| crystal | symmetry | theory | result |
|---|---|---|---|
| InB₄NAs₄ | R3m | PBEsol | shear modulus (Hill average) 97.57 GPa; Young's modulus (Hill average) 235.0 GPa; elastic constant C11 285.5 GPa; elastic constant C12 60.06 GPa; elastic constant C13 46.44 GPa |
| silver copper gallium sulfide AgCu₂GaS₄ | I-42m | PET-OMat-S (machine-learned potential) | shear modulus (Hill average) 17.80 GPa; Young's modulus (Hill average) 49.34 GPa; elastic constant C11 88.48 GPa; elastic constant C12 71.03 GPa; elastic constant C13 62.71 GPa; elastic constant C33 81.33 GPa |
| Ta2V4AsP5 | Cm | SevenNet-0 (machine-learned potential) | shear modulus (Hill average) 61.79 GPa; Young's modulus (Hill average) 163.8 GPa; highest zone-centre vibration of the computed cell 350.3 cm⁻¹; Poisson's ratio (Hill average) 0.325; longitudinal speed of sound in a polycrystal 5.628 km/s; transverse speed of sound in a polycrystal 2.864 km/s |
| SbInSe₂Te | Cm | rVV10 | shear modulus (Hill average) 14.90 GPa; Young's modulus (Hill average) 39.17 GPa; Poisson's ratio (Hill average) 0.315 |